{"compound": "a-InGaZnO (In:Ga:Zn = 2:1:2)", "system": "random O atom, defect-free", "method": "LAK with a full core hole on r2SCAN geometries", "remark": "such values missed their lab check; a learned potential made the glass", "site-averaged oxygen K-edge X-ray absorption onset for the 5 atoms bound to 2 indium and 2 zinc (taken at 0.25 Mb after 1 eV broadening and calibration to the experimental peak of ZnO) [eV]": 531.82, "site-averaged oxygen K-edge X-ray absorption onset for the 4 atoms bound to 3 indium and 1 zinc (taken at 0.25 Mb after 1 eV broadening and calibration to the experimental peak of ZnO) [eV]": 531.50, "site-averaged O K-edge XANES onset energy (4 sites with 1 In, 1 Ga, and 1 Zn nearest neighbors, 0.25 Mb cross-section criterion, 1 eV broadening, energy scale aligned with the measured ZnO peak) [eV]": 531.96, "center of gravity of the O K-edge absorption from 528 to 548 eV (mean of 32 sites, 1 eV broadening, energy scale calibrated to the measured ZnO peak) [eV]": 538.44, "O K-edge NEXAFS centroid position over 528–548 eV, lowest among 32 sites, after broadening by 1 eV and aligning to the peak measured for ZnO [eV]": 537.91, "highest O K-edge XAS centroid among 32 sites (528–548 eV window, 1 eV broadening, aligned to the experimental peak of ZnO) [eV]": 539.03}
{"compound": "α-quartz SiO2", "space_group": "P3221", "system": "Ir on Si's site, net spin 2 μB at charge -3 and 1 μB at charge -4", "method": "HSE06", "remark": "the spin is unsure; an unsure charge correction", "transition level (3−/4−) above Ev [eV]": 7.45, "transition level (3−/4−) below Ec [eV]": 0.37}
{"compound": "CuAl2", "space_group": "I4/mcm", "system": "Sb on Cu's site", "method": "r2SCAN + defect scattering theory", "remark": "not checked against measurements", "direction-averaged residual resistivity per atomic percent in the dilute limit [μΩ cm per at.%]": 4.47, "a-axis residual resistivity per atomic percent in the dilute limit [μΩ cm per at.%]": 4.76, "Δρ0,c per at.% in the dilute limit [μΩ cm per at.%]": 3.90}
{"compound": "the gas-phase ion-pair formation e⁻ + TiCpH2 → TiH2⁺ (rearranged) + Cp⁻ + e⁻", "method": "B2GP-PLYP-D3(BJ)//ωB97X-D3(BJ)", "remark": "not checked against measurements", "thermochemical threshold at 0 K [eV]": 9.21}
{"compound": "a-InGaZnO (In:Ga:Zn = 1:3:2)", "system": "O atom (bonded to 1 In, 1 Ga and 2 Zn at 1.88 to 2.28 Å), defect-free, quenched sample 5", "method": "r²SCAN", "remark": "such values missed their lab check; a learned potential made the glass", "¹⁷O QCC (C_Q) [MHz]": -1.63, "η (EFG)": 0.23}
{"compound": "InGaZnO4 in the amorphous state", "system": "O vacancy (charge +1; the missing O was bonded to 3 In and 1 Ga; nearest metals In at 2.0 Å, In at 2.1 Å, In at 2.4 Å, Ga at 2.4 Å and Ga at 2.9 Å)", "method": "HSE06 on r2SCAN geometries", "remark": "not checked against measurements; a learned potential made the glass; this form is never the stable one in HSE06", "standard deviation of the full EPR spectrum due to In, Ga and H hyperfine splittings [mT]": 474.1, "square root of the second central moment of the full EPR spectrum due to In, Ga and H hyperfine interactions without the nucleus contributing most [mT]": 42.5, "fractional spin participation ratio in a supercell of approximately 170 atoms": 0.034}
{"compound": "NiAl", "space_group": "Pm-3m", "system": "free-standing 1.82 nm thick (110) film, 9 atomic layers, with 8.6 N atoms/nm² adsorbed in an ordered layer on the top face, 300 K, current along [1-10]", "method": "PBEsol on rescaled r2SCAN geometries", "remark": "not checked against measurements", "ballistic conductance divided by width (Gb/W) [G₀/nm]": 13.3, "ballistic conductance normalised to cross-sectional area [×10¹⁵ S/m²]": 0.565, "per-area ballistic conductance ratio (G/A)/(G/A)_bulk": 0.548, "conductivity relative to bulk at the same constant relaxation time": 0.347, "ballistic conductance normalized to the clean-film value in the same crystallographic direction": 0.624}
{"compound": "monoclinic HfO2", "space_group": "P21/c", "system": "Ta on Hf's site, charge 0, spin 1/2, about C1 symmetry, nucleus: Hf with 7 O at 2.04 to 2.24 Å, 3.42 Å from the atom with the most spin", "method": "HSE06", "remark": "hardly checked against measurements for such a metal; the isotropic part lacks core polarization", "¹⁷⁷Hf HFC principal value Aii (lowest in magnitude) [MHz]": 22.2, "¹⁷⁷Hf HFC principal value Aii (second largest in magnitude) [MHz]": 23.2, "principal component of A(¹⁷⁷Hf) with the largest absolute value [MHz]": 23.8}
{"compound": "Si substituting for Co at the Σ3 (112)[1-10] symmetric tilt grain boundary in fluorite CoSi2", "system": "2.89 solute atoms per nm²", "method": "r²SCAN", "remark": "the solute changed the boundary's structure", "nearest-neighbor Si-Co distance (shortest) [Å]": 2.27, "min. Si-Si interatomic distance, d_min [Å]": 2.41, "q_Bader(Si solute) [e]": -0.22, "normal expansion relative to the clean grain boundary [Å]": 0.12}
{"compound": "pristine Ru(0001)", "system": "MoO2Cl2 adsorbed on a full inhibitor layer of bis(dimethylamino)dimethylsilane (bound by SiMe2(NMe2)2 → SiC6H17N2* + ½ H2; 1.9 per nm²), less one molecule per cell,, 1.57 nm² cell, gas at 10 Pa", "method": "transition-state theory on rev-vdW-DF2//r2SCAN+rVV10", "remark": "not checked against measurements; with estimated vibrations", "log10 θeq of the intact molecule at 400 °C, neglecting reactions": 0.0}
{"compound": "gallium phosphide", "space_group": "No. 216", "system": "coherent (111) twin boundary, a rotation twin, under 2% tensile biaxial strain in the plane", "method": "r²SCAN", "remark": "not checked against measurements", "fault energy per unit area [mJ/m²]": 29.7}
{"compound": "otherwise hydrogen-covered silicon (110) face", "system": "band of the bend of SiH bonded to two Cl and Ge (the higher in wavenumber of 2 such; one mode per cell) at the reacting site after the step SiH2Cl2(g) → SiHCl2* + H* (at two bonded surface atoms (bare Ge and bare Ge)), 1.3 nm² cell", "method": "PBEsol", "remark": "not checked against measurements; the product may have lower forms; rough, from few k-points", "absolute IR intensity A per cell (E ∥ surface, both directions summed) [km/mol]": 70}
{"compound": "wurtzite GaN with B on 2.08% of the cation sites", "system": "stress-free, one quasi-random Ga47BN48 cell, uniform polarization reversal through the layered hexagonal structure", "method": "r2SCAN+rVV10", "remark": "not checked against measurements", "ΔEsw (switching barrier) [meV per formula unit]": 481.3, "ΔE(reversed − initial), same dopant site occupancy [meV per formula unit]": 0.0}
{"compound": "(0001)-oriented wurtzite Al0.67Sc0.33N between shorted (111)-oriented platinum electrodes", "system": "8 cation planes thick, ordered alloy with zigzag chains of the rarer cation, fcc Pt strained to fit the film, abrupt single-domain model, with 1/3 N added for each outermost cation at its top interface, polarized toward the top interface, planes counted from the interface that the polarization points away from", "method": "r2SCAN+rVV10", "remark": "not checked against measurements", "out-of-plane polar offset Δz(cation–anion) at cation plane 1 [Å]": 0.44, "out-of-plane polar offset Δz(cation–anion) at cation plane 2 [Å]": 0.52, "out-of-plane polar offset Δz(cation–anion) at cation plane 3 [Å]": 0.51, "out-of-plane polar offset Δz(cation–anion) at cation plane 4 [Å]": 0.51, "out-of-plane polar offset Δz(cation–anion) at cation plane 5 [Å]": 0.51, "out-of-plane polar offset Δz(cation–anion) at cation plane 6 [Å]": 0.50}
{"compound": "amorphous In-Ga-Zn oxide (In:Ga:Zn = 4:1:1)", "system": "In atom (bonded to 6 O; 3.93 Å from the defect) at an O vacancy (charge +2; the missing O was bonded to 3 In and 1 Zn; nearest metals In at 2.4 Å, In at 2.4 Å, In at 2.5 Å, Zn at 2.5 Å and Zn at 3.2 Å)", "method": "LAK on r2SCAN geometries", "remark": "such values missed their lab check, which had only other elements; a learned potential made the glass", "¹¹⁵In nuclear quadrupole coupling constant (C_Q) [MHz]": 179}
{"compound": "selenium–cesium neutral-atom pair in isolation", "system": "lowest electronic state found, relative to the separate atoms", "method": "scalar-relativistic r2SCAN", "remark": "not checked against measurements", "interaction energy at a separation of 0.7 Å [eV]": 918.2, "interaction energy at a separation of 0.8 Å [eV]": 558.5, "interaction energy at a separation of 0.9 Å [eV]": 351.2, "interaction energy at a separation of 1 Å [eV]": 230.5, "interaction energy at a separation of 1.1 Å [eV]": 156.0, "interaction energy at a separation of 1.2 Å [eV]": 107.2}
{"compound": "rhodium aluminide", "space_group": "No. 221", "system": "[001](110) slip, under 3% compressive strain along the plane's normal, counting the work against that constant stress", "method": "LDA on r2SCAN geometries", "remark": "not checked against measurements", "unstable stacking fault energy γ_usf with relaxation only normal to the slip plane [mJ/m²]": 1932}
{"compound": "bare WC(0001), ending in W", "system": "reaction aniline → C6H6N* + H* (by C-H scission), 0.88 nm² cell", "method": "r2SCAN+rVV10", "qB(reacting C, TS) from Bader charge analysis [e]": -0.50, "qB(reacting H, TS) from Bader charge analysis [e]": -0.16}
{"compound": "antipolar orthorhombic (Pbca) ZrO2 with Ti on 6.25% of the cation sites", "system": "clamped to the polar phase's (111) plane at -2% biaxial strain, in its own lowest orientation, one quasi-random Zr30Ti2O64 cell", "method": "r2SCAN+rVV10", "ECN of Ti": 6.4, "average bond distance of Ti to its bonded neighbors [Å]": 2.031, "ECN of Zr": 6.8, "average bond distance of Zr to its bonded neighbors [Å]": 2.134, "ECN of O": 3.4, "average bond distance of O to its bonded neighbors [Å]": 2.124}
{"compound": "pristine TiN(100)", "system": "surface N atom (bonded to 5 Ti, and to Ru of the adsorbate; 0.2 Å below the adsorbate-free surface's top heavy atom) beside the adsorbed product of the step RuCp2 → Ru(C5H5)* + C5H5*, coverage 0.86 per nm²", "method": "r2SCAN ΔSCF on r2SCAN+rVV10 geometries", "remark": "its lab check passed, but had no case like this; the product may have lower forms", "BE(N 1s) relative to the Fermi edge with single-line experimental calibration [eV]": 397.69, "ΔBE(N 1s) vs. the substrate peak [eV]": 0.47, "initial-state N 1s chemical shift referenced to the substrate signal [eV]": 0.37, "N 1s final-state shift vs. the substrate line [eV]": 0.10}
{"compound": "the gas-phase protolysis Pt(acac)2 + CH3OH → Pt(CH3O)(acac) + Hacac", "system": "Hacac: acetylacetone (enol), acac: acetylacetonate", "method": "r2SCAN-D4//ωB97X-D3(BJ)", "remark": "the same calculation in ωB97M-V missed its lab check on transition metals' reaction enthalpies", "enthalpy of reaction at 298 K [kJ mol⁻¹]": 195.2}
{"compound": "bixbyite indium(III) oxide", "system": "V_{In}, charge 0, spin 1/2, on the In site with 6 O at a mean 2.19 Å, about C2 symmetry, nucleus: In with 5 O at 2.05 to 2.21 Å, 3.16 Å from the atom with the most spin, mean of 2 alike", "method": "HSE06", "remark": "the sign means little, as η is near 1", "CQ(¹¹⁵In) [MHz]": -138, "quadrupole asymmetry parameter": 0.93}
{"compound": "Si3N4 (amorphous, 4.3 NH2 + 4.3 NH per nm²)", "system": "surface N atom (bonded to 3 Si, and to C of the adsorbate; 1.4 Å below the adsorbate-free surface's top heavy atom) beside intact adsorbed MeCHO, coverage 0.86 per nm²", "method": "r2SCAN+rVV10", "remark": "one small patch, and a learned potential made the glass; the surface is metastable, as it has a lower form; at best metastable, as a reacted form is lower", "d_min(N–Si) [Å]": 1.85, "maximum N–Si bond length [Å]": 1.92, "N–C bond length to the adsorbate [Å]": 1.53}
{"compound": "HZO", "space_group": "No. 7", "system": "F_{O}-V_{O} associate, polar orthorhombic phase, Hf and Zr in alternate (001) planes, charge 0, spin 1/2, on the O site with 2 Hf and 1 Zr at a mean 2.11 Å and the O site with 2 Hf and 2 Zr at a mean 2.19 Å, about C1 symmetry, nucleus: O with 2 Hf at 2.03 to 2.13 Å and 1 Zr at 2.17 Å, 5.0 Å from the atom with the most spin", "method": "PBEsol on HSE06 geometries", "isotropic part of the ¹⁷O hyperfine tensor [MHz]": -2.46, "electron–nuclear dipolar coupling constant T for ¹⁷O (A∥ = A_iso + 2T) [MHz]": -0.84, "¹⁷O NQCC [MHz]": 1.36, "integrated spin magnetization in the atom's Voronoi volume [electrons]": 0.006}
{"compound": "gaseous SbH2(NHMe)", "system": "name: dihydrido(methylamido)antimony", "method": "binary-encounter-Bethe (BEB) theory on Hartree-Fock orbitals with an ωB97M-V threshold", "remark": "not checked against measurements", "peak total electron-impact ionisation cross-section [Å²]": 10.7, "electron kinetic energy at the ionisation cross-section peak (E_peak) [eV]": 64}
{"compound": "amorphous TiO2 with 4.1 OH/nm²", "system": "reaction O-[C6H11]* + HfCl4 → O-HfCl3* + [C6H11]Cl at a full inhibitor layer of 3-hexyne (bound by hexyne + H* → C6H11*; 2.7 per nm²), less one molecule per cell,, 1.46 nm² cell", "method": "optB88-vdW//r2SCAN+rVV10", "remark": "not checked against measurements; from a constrained structure, not a true saddle; one patch of a glass that a learned potential made", "ETS relative to the separated reactants [eV]": -0.19, "activation energy Ea referenced to the adsorbed state [eV]": 1.96}
{"compound": "Ge-H bond oxidation by aqueous HO2⁻ (SiGe cluster model GeH(SiH3)2-H)", "system": "3 further explicit waters, etchant at 1 mol/L", "method": "LC-ωPBE-D3(BJ)/SMD//B3LYP-D4", "remark": "this method missed its lab check", "G(reactant complex) − G(separated reactants) at 25 °C [kJ mol⁻¹]": 17.7, "ΔGPC relative to isolated reactants (T = 25 °C) [kJ mol⁻¹]": -331.8}
{"compound": "rock salt ZnO with Mg on 16.7% of the cation sites", "system": "stress-free, one quasi-random Zn40Mg8O48 cell", "method": "r2SCAN+rVV10", "average AIM (Bader) charge of Zn [e]": 1.33, "average AIM (Bader) charge of Mg [e]": 1.75, "average AIM (Bader) charge of O [e]": -1.40}
{"compound": "cleavage of the Si–Si bond in the Si cluster model Si(SiH3)2(OH)-SiH3 by aqueous OH⁻", "system": "1 further explicit water, etchant at 1 mol/L, associative path", "method": "DLPNO-CCSD(T)/CBS//B3LYP-D4 plus ωB97M-V/SMD solvation", "remark": "this method missed its lab check; with so few waters the separated reactants lie too high, so the etchant seems too reactive", "ΔG‡ at 25 °C (maximum rise in G from the reactants or any prior minimum) [kJ mol⁻¹]": 64.5, "log₁₀(k_TST/s⁻¹) per bond (25 °C, [etchant] = 1 M)": 1.5}
{"compound": "initially bare Si0.5Ge0.5(100), with buckled dimers (p(2×2)), after adsorbing 1.6 F per nm²", "system": "1.23 nm² cell", "method": "HSE06//r2SCAN+rVV10", "remark": "one random arrangement of the alloy; r2SCAN+rVV10 missed its lab check on level shifts", "vacuum-referenced VBM of the slab's upper half [eV]": -5.70, "local LUMO energy in the slab's upper half (vacuum level as zero) [eV]": -4.75}
{"compound": "CH3C(CH)CH2* → CH3C(CH)CH* + H* on Mo(321)", "method": "optB88-vdW//rev-vdW-DF2", "remark": "not checked against measurements", "reaction energy for separately adsorbed reactants and products [eV]": -0.65}
{"compound": "aqueous cleavage of the In-O bond of In(OH)2(H2O)-OSn(OH)3 (a cluster model of an oxide of In, Ga, Zn or Sn, such as IGZO or ITO) by H2O2 (keeping its O-O bond)", "system": "3 further explicit waters, etchant at 1 mol/L, a path on which the metal first binds the new group", "method": "ωB97M-V/C-PCM//B3LYP-D4", "remark": "this method missed its lab check; the change with temperature is unreliable; the metal has fewer neighbors than in many solids, so may react far more easily than its film; the metal may hold too few waters; ωB97M-V's barriers on metals are below measured ones; forms with a further bridge, which can be much lower, were left out", "log₁₀(k_TST/s⁻¹) per bond (80 °C, [etchant] = 1 M)": 4.8}